We ran HSE06 on the O jump along the O–Si(4+)–O linkage around site 12 (∠Si–O–Si = 138° and 133°) in Si(001)–SiO₂ interface model B and found that its migration barrier height ΔEm is 1.17 eV.

We ran PET-MAD (a learned potential) on B hopping along Si²⁺-O-Si⁴⁺ at a Si(001)/SiO2 interface, model B (across 21: Si-O-Si 150°) with charge +1 and found that its migration barrier height ΔEm is 1.10 eV.